r²SCAN-D4//ωB97X-D3(BJ) predicts that the homogeneous gas reaction WF6 + SiCl3 → WF5 + SiCl3F (abstraction route) (remark: the same calculation in ωB97M-V missed its lab check on transition metals' reaction enthalpies; strong spin-orbit coupling is left out) has a ΔH_rxn at 298 K of -92.7 kJ/mol.

optB88-vdW//PBE0-D3(BJ) predicts that the gas-phase reaction TiBr3 → TiBr2 + Br (remark: not checked against measurements) has an enthalpy of reaction at 298 K of 394.9 kJ/mol.

CCSD(T)//ωB97X-D3(BJ) predicts that the gas-phase protolysis ZrF4 + CH3OH → Zr(CH3O)F3 + HF (remark: the same calculation in ωB97M-V missed its lab check on transition metals' reaction enthalpies) has a ΔH_rxn at 298 K of 22.3 kJ/mol.

r²SCAN-D4//ωB97X-D3(BJ) gives the gas-phase reaction WF6 + Si(NH2)3 → WF5 + SiF(NH2)3 (second reactant: a molecular model of a K centre, which is a threefold Si with an unpaired electron; surface modeled: silicon nitride) (remark: not checked against measurements; the pair has a much lower bound form, so the molecule may stay on the site instead; strong spin-orbit coupling is left out) a ΔH_rxn at 298 K of -134.8 kJ/mol.